Simulation summary

Crystal; System; Method; Density of states within about 0.2 eV of the Fermi level [states/eV per atom]; Spin polarisation near the Fermi level [%]; Largest spin moment on one atom [μB]
CuK2O2; slab cut parallel to the (110) plane, thickness ≈ 11 Å, indices referred to the ordered cell; GGA-PBEsol; 0.848; -99.84; 0.408